{"formula": "non-crystalline InGaZnO4 formed by cooling at 3 kelvin per picosecond", "case": "Ga atom (with a share of the trapped electrons; neighbours O at 1.86, 1.89 and 2.14 Å; nearest metal Zn at 2.49 Å; 1.63 Å from the defect) at an O vacancy (charge 0; the missing O was bonded to 1 In, 1 Ga and 2 Zn; nearest metals Ga at 1.6 Å, Zn at 1.9 Å, Zn at 2.5 Å, In at 2.5 Å and Ga at 3.5 Å)", "xc": "r²SCAN ΔSCF", "remark": "not checked against measurements; a learned potential made the glass", "Ga 2p core-level shift (CLS) from the mean Ga binding energy in the pristine film [eV]": -0.91}